Simulation summary

formula & case & theory & remark & ΔE_ads before reaction (negative if bound) [eV] & ΔE_rxn (separated reactants → separated products) [eV] & ΔE_rxn (separated reactants → adsorbed products, before desorption) [eV] & E_des of the gaseous product [eV] \\
\hline
(2×1) Si(100) with F on every dimer atom, one each & etch step (*Si)2(*SiF)Si• + IF5(g) → (*Si)2(*SiF)SiF + IF4(g) (the dangling bond taking F from IF5), 1.18 nm² surface cell & HSE06-D3(BJ)//r²SCAN+rVV10 with a ωB97M-V cluster correction & not checked against measurements & -0.51 & -1.78 & -2.20 & 0.42 \\
α-cristobalite SiO₂(101) with 4.9 × 10¹⁴ F atoms per cm² & ligand transfer F* + BCl3 → Cl* + BFCl2, which hands Cl to a top Si atom (originally bonded to 3 O and 1 F), 1.63 nm² surface cell & RPBE//r²SCAN+rVV10 & not checked against measurements & 0.23 & -0.02 & 0.17 & -0.19 \\